DFT results

ωB97X-D3(BJ) predicts that the product complex of the gas-phase ligand exchange WH3Br2 + AlH3 → WH4Br + AlH2Br (doublet) has an order of the additional hydrogen-aluminum bond between the two reacting species from Mayer analysis of 0.40, a net Hirshfeld charge on the first reactant moiety of -0.14 e and a spin density summed over the first reactant's atoms of 0.96.